Within DFT-HSE06, In substituting for Si (site 1 of 2) in HfWSi2C4 in P3m1 (1 in 8) is found to have a density of states within about 0.4 eV of the Fermi level of 0.255 states/eV per atom.